DFT results

DFT (LDA) run on Ce-doped o-ZrO2 (Pca2₁) at 6.25% of the cation sites, with the dopants layered in successive adjacent cation planes perpendicular to b, stress-free, Zr30Ce2O64 cell, single domain, axis 1 the long one and 3 along the polarization as counted from fluorite (remark: not checked against measurements) finished: d33 = -4.5 pm/V, d31 = -0.2 pm/V, d32 = -2.9 pm/V, d15 = -1.5 pm/V, d24 = 9.4 pm/V, d33,f of a substrate-clamped film along the c axis = -5.67 pm/V
DFT (LDA) run on polar orthorhombic (Pca21) ZrO2 with Zn on 3.12% of the cation sites and compensating vacancies on 1.56% of the O sites, (111) film at 0% biaxial strain, one quasi-random Zr31ZnO63 cell (remark: not checked against measurements) finished: a = 5.212 Å, cell parameter b = 5.017 Å, cell parameter c = 5.040 Å
DFT (r2SCAN) run on a-In–Ga–Zn–O with cation ratio In:Ga:Zn = 2:1:3, O atom (bonded to 2 In, 1 Ga and 1 Zn; 3.61 Å from the defect) at interstitial H (charge +1; as a hydroxyl; nearest metals Ga at 2.4 Å, In at 2.6 Å, In at 2.7 Å, In at 2.8 Å and In at 3.1 Å) (remark: such values missed their lab check; a learned potential made the glass) finished: oxygen-17 quadrupolar coupling C_Q = -2.36 MHz, EFG asymmetry parameter η = 0.61
r2SCAN with semicore states run on a-In–Ga–Zn–O with cation ratio In:Ga:Zn = 5:1:6, Zn atom (bonded to 4 O at 1.91 to 2.34 Å), defect-free, quenched sample 2 (remark: such values missed their lab check; a learned potential made the glass) finished: ⁶⁷Zn NQCC (C_Q) = 33.2 MHz
optB88-vdW//rev-vdW-DF2 run on CHC/Ir(211) adsorption system (remark: the same calculation in rev-vdW-DF2 missed its lab check) finished: formation energy with CH4(g) and H2(g) as reference states = 1.64 eV
transition-state theory on ωB97M-V//r2SCAN+rVV10 with a CCSD(T) cluster correction run on H-terminated Si(001)-(2×1) with rebonded SB steps, reaction Si3H8(g) + H* → Si2H5* + SiH4(g) (exchange with a surface group; the molecule's Si atom gives one of its own H atoms to the leaving group, and takes the surface's) at a surface Si atom that is rebonded to a step, 4.73 nm² cell (remark: not checked against measurements) finished: log₁₀ of the first-order rate constant for reaction from the adsorbed state, in s⁻¹, at 800 °C = 3.8, log₁₀ of the first-order rate constant for reaction from the adsorbed state, in s⁻¹, at 1000 °C = 5.1
rev-vdW-DF2 run on CH3NCH adsorbed on the N-terminated (10-11) surface of ε-TaN finished: sum of net atomic Bader charges over the adsorbate = -1.13 e, ΔΦ_ads at an area of 1.12 nm² per adsorbate = -0.42 eV, highest harmonic vibrational frequency of the adsorbate = 3032 cm-1
ωB97X-D3(BJ) run on gaseous ZrOI2, name: diiodooxozirconium finished: harmonic frequency 1 of 6 (lowest to highest) = 29 cm-1, harmonic frequency 2 of 6 (lowest to highest) = 59 cm-1, harmonic frequency 3 of 6 (lowest to highest) = 160 cm-1, harmonic frequency 4 of 6 (lowest to highest) = 199 cm-1, harmonic frequency 5 of 6 (lowest to highest) = 308 cm-1, harmonic frequency 6 of 6 (lowest to highest) = 1012 cm-1